compound & case & method & remark & saddle-point energy relative to the neutral dangling bond and HCl at infinite separation [eV] \\
\hline
near-interface Si dangling bond backed by three Si, HfSiO4 on Si(001) & 0.6 Å into the Si from interface 1, the upper (001) face of Si against HfSiO4, total charge 0, reaction: among the atoms of Si• + HCl, a step that breaks Cl-H and forms Si-H & LC-ωPBE & one path at one site in one model; a more direct path may be much lower; not checked against measurements & 0.99 \\